Simulation summary

Within EAM (force field), Ta7W [Im-3m] (+1.5% biaxial strain in the (001) plane) is found to have a volume of 17.9 Å3/atom.
spinel Mn2TiO4 [#227] was studied in WC (remark: not the ground state), where its net magnetic moment μ equals 1.43 Bohr magnetons per atom. Experimentally, it has a saturation moment per atom of 0.071 μB (spinel, 4.2 K, saturation).
SnSSe [#156] was studied in r²SCAN (remark: doubtful: it includes the strain energy of another functional's geometry), where its formation energy equals -0.45 eV atom⁻¹.
InTaCSn [P3m1] (at 0.5 GPa) was studied in MACE-MPA-0 (machine-learned potential), where its volume equals 20.0 Å3/atom.
Within PBE0@PBE, SiC [#156] is found to have a calculated energy gap of 3.29 eV. When SiC (6H) is measured, the band gap is 3.0 eV (approximate value).
Within EAM (force field), WCo2Cu [#156] is found to have an arithmetic mean of the Voigt and Reuss shear moduli of 23.38 GPa, an E_Hill of 66.02 GPa, a c11 of 159.4 GPa, a c12 of 143.2 GPa, a c13 of 71.54 GPa and a c33 of 234.6 GPa.
TaNbN [#156] was studied in GGA-PBE, where its formation energy equals -0.83 eV atom⁻¹.
PdNi2 [#139] was studied in GGA-PBE, where its N(E) within ~0.2 eV of EF equals 1.550 states/eV per atom, its mean Fermi speed equals 2.691 10⁵ m/s, its spin polarization near EF equals -76.57 % and its maximum spin magnetic moment on a single atom equals 0.758 μ_B.